Calculated properties

Task: estimate the RPBE result for a single Fe adatom at a densely packed step edge of Ta(110) (remark: the same calculation in r2SCAN+rVV10 missed its lab check on barriers).
Answer: hopping barrier on the upper terrace 0.442 eV, hopping barrier along the step's foot 0.439 eV, barrier for descending the step by a hop, from its upper edge 1.184 eV, Ehrlich-Schwoebel barrier by a hop (descent saddle less terrace saddle) 0.743 eV, barrier for descending the step by exchange, from its upper edge 0.595 eV and Ehrlich-Schwoebel barrier by exchange (descent saddle less terrace saddle) 0.154 eV

Q: What does r2SCAN with HSE06 band edges give for Zn substituting for Ba (Zn(Ba)) in rhombohedral BaTiO3 (remark: a further charge may be stable)?
A: The lowest stable charge is 0.00 e.

Task: estimate the DFT-r2SCAN result for an O atom (bonded to 3 Ga; 2.74 Å from the defect) at an O vacancy (charge +2; the missing O was bonded to 3 Ga; nearest metals Ga at 2.2 Å, Ga at 2.6 Å, Ga at 2.9 Å, Ga at 3.1 Å and Ga at 3.1 Å) in amorphous In-Ga mixed oxide with a molar In-to-Ga ratio of 1:5 (remark: such values missed their lab check; a learned potential made the glass).
Answer: quadrupole coupling C_Q of ¹⁷O 7.01 MHz and field-gradient asymmetry η 0.24

Q: What does r2SCAN on HSE06 geometries give for the Si-C pair (Si(Hf)–C(O)) in o-HfO2 in Pca21 (charge -1, spin 1/2, on the O site with 4 Hf at a mean 2.18 Å, about C1 symmetry, nucleus: O with 3 Hf at 2.03 to 2.10 Å, 2.48 Å from the atom with the most spin) (remark: this charge is never the stable one; the electron may be partly the host's own; in a test radical the isotropic part was over 25% off the all-electron value)?
A: The isotropic ¹⁷O hyperfine coupling a is -45.3 MHz and the axial ¹⁷O hyperfine coupling b (A∥ = a + 2b) is -10.3 MHz.

Q: What does a mean-field microkinetic model on rev-vdW-DF2 (worse than guessing on published processes) give for thermal ALD of W on W(110) from WO2Cl2, then O2, then H2 (doses: 10 Pa for 2 s then 100 Pa for 10 s then 100 Pa for 10 s, with 5 s purges) (remark: this model missed its lab check; saturation is unsure, as dense layers rebuild the surface; no growth of W, with solid W17O47 favoured; that may be false, as this functional puts deposition too far uphill)?
A: The net W growth per cycle (100 °C) is 0.00 atoms/nm², the net W growth per cycle (200 °C) is 0.00 atoms/nm², the net W growth per cycle (300 °C) is 0.00 atoms/nm² and the net W growth per cycle (400 °C) is 0.00 atoms/nm².

Task: estimate the r2SCAN+rVV10 result for the reaction Ge-O + HCl → Ge-Cl + H-O of one molecule with one Ge-O bond in GeO2 with an amorphous structure (one typical bond, r = 1.75 Å, θ(Ge–O–Ge) = 126°, nearest neighbors of attacked Ge: 4 O, of leaving O: 2 Ge) (remark: this method missed its lab check on reaction energies; a learned potential made the glass).
Answer: reaction energy (from the free gas and the empty glass, negative if favourable) 0.42 eV

Q: What does r2SCAN ΔSCF give for a Hf atom (bonded to 6 O at 2.14 to 2.48 Å and 1 Hf at 3.08 Å; 2.1 Å from the defect's centre; 3.1 Å into the monoclinic HfO2(010) from the electrode's outer plane) at an O vacancy (4.4 Å into the monoclinic HfO2(010) from the electrode's outer plane) in a stack of monoclinic HfO2(010) sandwiched between TiN(001) electrodes (remark: atoms' shifts narrowly missed their lab check; one small model of the interface; the stack has a lower, rebuilt form; without the defect, a final state screened by an electron from the metal, up to 1 eV under the poorly screened one; the frozen core made Hf's shifts 21% too large in test molecules)?
A: The core-level Hf 4f binding-energy shift (relative to the same atom without the defect) is -0.55 eV.

Q: What does one-shot HSE06 on r2SCAN+rVV10 orbitals and geometries give for a free-standing (100) film of 8 cation layers cut from anatase (I41/amd) TiO2 (2×1 cell, with 3 × (O added as a peroxide) on each face per 72 Å² cell) (remark: not checked against measurements; these methods wrongly put other TiO2 phases below rutile)?
A: The energy relative to the bulk rutile (P42/mnm) phase and free O2 at 0 K is 283.8 meV per cation and the energy of the crystal that it was cut from relative to the bulk rutile (P42/mnm) phase is -90.5 meV per cation.

Task: estimate the rev-vdW-DF2 on r2SCAN+rVV10 geometries result for the reaction C=C + HBr → C(Br)-CH of one molecule with one C=C bond in hydrogenated amorphous carbon (a-C:H) with 36% H (modelled as C96H54) (at one 1.34 Å bond picked for a low transition state, with the attacked C bonded to 3 C, and the double bond's other C to 1 H and 2 C at angles of 119° and 126° to the bond) (remark: not checked against measurements; the glass is a bond-switching model).
Answer: energy of the molecule beside the bond before it reacts (relative to the free gas and the empty glass) -0.01 eV

Task: estimate the PBE0-D3(BJ)//ωB97X-D3(BJ) result for the gas-phase formation of Nb(NH2)2F3 and HF from Nb(NH2)F4 and NH3 by protonolysis (remark: the same calculation in ωB97M-V missed its lab check on transition metals' reaction enthalpies).
Answer: reaction enthalpy at 298 K 73.2 kJ/mol

Q: What does DFT-r2SCAN give for Li substituting for Sc (Li(Sc)) in cubic intermetallic ScAl in Pm-3m (remark: not checked against measurements)?
A: The solution energy (against bulk Li and bulk Sc) is 0.56 eV.

Q: What does HSE06-D3(BJ)//r2SCAN+rVV10 with a ωB97M-V cluster correction give for the reaction O-H* + SiMe(NMe2)3 → O-SiMe(NMe2)2* + HNMe2 (first ligand exchange) on α-cristobalite SiO2(101) with 4.9 single silanols per nm² (1.63 nm² cell) (remark: r2SCAN+rVV10 missed its lab check on barriers)?
A: The activation barrier (from the adsorbed state) is 0.63 eV, the transition-state energy (relative to the separated reactants) is -0.44 eV, the reverse barrier (from the adsorbed products) is 1.06 eV and the overall barrier (largest rise from any state to a later one, desorption included) is 0.63 eV.

Q: What does DFT-HSE06 give for the tetragonal (P42/nmc) phase of HfO2 with cation-site Sc on 6.25% of cation sites and anion-site H on 3.12% of anion sites (0 GPa, Hf30Sc2O62H2 quasirandom supercell, single configuration) (remark: not checked against measurements; the cell is held, and may deform if free)?
A: The mean optical permittivity is 4.45.

Q: What does transition-state theory with Eckart tunneling on PW6B95-D3(BJ)//ωB97X-D3(BJ) give for the gas-phase reaction MoOF4 + SiCl(OSiH3)3 → Mo(OSi(OSiH3)3)ClF4 (second reactant: a molecular model of a chloride; surface modeled: silica) (remark: not checked against measurements)?
A: The log10 of the rate constant in cm³ molecule⁻¹ s⁻¹ (100 °C, high-pressure limit) is -31.5, the log10 of the rate constant in cm³ molecule⁻¹ s⁻¹ (200 °C, high-pressure limit) is -28.2, the log10 of the rate constant in cm³ molecule⁻¹ s⁻¹ (300 °C, high-pressure limit) is -26.1 and the log10 of the rate constant in cm³ molecule⁻¹ s⁻¹ (400 °C, high-pressure limit) is -24.5.

Task: estimate the rev-vdW-DF2 result for atomic H adsorbed on Mo(321) precovered with 1.8 C6H6 per nm² (1.67 nm² cell) (remark: this method missed its lab check on clean surfaces).
Answer: formation energy (against H2(g)) -0.73 eV

Task: estimate the result of a mean-field microkinetic model on r2SCAN+rVV10//rev-vdW-DF2 (worse than guessing on published processes) for thermal ALD of Pt on Pt(111) from Pt(CH3)3Cp, then O2, then NH3 (doses: 10 Pa for 2 s then 100 Pa for 10 s then 100 Pa for 10 s, with 5 s purges) (remark: this model missed its lab check; the precursor already loosens a ligand as it lands; the model has no sink for the precursor's carbon, so any that stays limits growth; no sign that the precursor is stable).
Answer: highest temperature of the ALD window (scanned from 50 to 400 °C) 400 °C